{"formula": "Si2CN4", "sg": "Aea2", "case": "Li-for-C substitution", "xc": "r2SCAN meta-GGA", "remark": "this charge state isn't settled", "distance from the Li atom to its nearest neighbour, N (charge 0) [Å]": 1.95, "displacement of the Li atom from the lattice site (charge 0) [Å]": 2.13, "distance from the Li atom to its nearest neighbour, N (charge -2) [Å]": 1.84, "displacement of the Li atom from the lattice site (charge -2) [Å]": 1.04, "distance from the Li atom to its nearest neighbour, N (charge -3) [Å]": 1.94, "displacement of the Li atom from the lattice site (charge -3) [Å]": 0.87}
{"formula": "reaction 1/2 [Cu(iPr-amd)]2(g) → Cu(s) + CH3CH(CH3)NC(CH3)NC(CH3)CH3(g) + 1/2 H2(g)", "case": "iPr-amd: N,N'-diisopropylacetamidinate", "xc": "optB88-vdW//rev-vdW-DF2", "remark": "this method missed its lab check, putting depositions too far uphill", "electronic reaction energy [eV]": 0.55, "reaction free energy with each gas at 1 bar (200 °C) [eV]": -0.48, "reaction free energy with each gas at 1 bar (300 °C) [eV]": -0.66, "reaction free energy with each gas at 1 bar (400 °C) [eV]": -0.84}